Simulation summary

At the PBEsol level, a neutral H interstitial in TiPd4Au3 (space group I4/mmm) (32-atom cell) shows a DOS within ~0.4 eV of E_F of 0.505 states/eV per atom.
According to WC, Sr2PtPd3Al4 (space group P-4m2) has a theoretical energy band gap of 0.00 eV.
At the r²SCAN level, a Ni-for-Cu substitution in cubic YCu6O8Cl (space group Fm-3m) (1 out of 12) shows an a-axis lattice constant of 9.154 Å, a mean dopant-site bond length (CN = 4) of 1.856 Å and a change in average atomic volume of -0.550 %.
At the r²SCAN level, AuCuIn (space group I4mm) shows an average volume per atom of 17.1 Å³ per atom.
According to optB88-vdW, a neutral Au vacancy (next to 8 Au and 4 Nb) in NbAu4Ag (space group P4/mmm) (24-atom cell, from the pure elements) (remark: doubtful: it includes the strain energy of another functional's geometry) has a formation energy E_f of 1.58 eV.
At the mTASK level, Ag substituting for Ti in ramsdellite TiO2 (space group Pnma) (1 in 8) shows a net magnetic moment of the simulation cell (spin only) of 1 μ_B and a largest local magnetic moment (spin contribution) of 0.456 μ_B.
At the r²SCAN level, a 2D slab of monoclinic W3S4Te2 (space group Cm) (1L) (remark: doubtful) shows an ionisation energy of 4.78 eV.
At the optB88-vdW level, orthorhombic Zr2IrPtSi2(100) (space group Pmn2_1) (5.8-Å-thick slab) shows a DOS within ~0.2 eV of E_F of 0.844 states/eV per atom.
According to r²SCAN, triclinic Mn2Fe5(001) (space group P-1) (12.3-Å-thick slab) has a net magnetization of 3.05 μ_B/atom.
According to vdW-DF2, a Co-for-vanadium substitution (12-fold site) in tetragonal V5Se4 (space group I4/m) (1 out of 15) has a DOS within ~0.4 eV of E_F of 0.838 states/eV per atom.
At the PBEsol level, an Au-for-Ni substitution in tetragonal Pt2NiZn (space group P4/mmm) (1 out of 8) shows an a-axis lattice constant of 3.900 Å, a c-axis length of 3.574 Å, a mean dopant-site bond length (CN = 12) of 2.739 Å and a change in average atomic volume of 1.888 %.
According to LDA, a neutral Ga vacancy defect in trigonal Ti3Co2Ga3 (space group P31m) (24-atom simulation cell) has a DOS within ~0.4 eV of E_F of 0.673 states/eV per atom.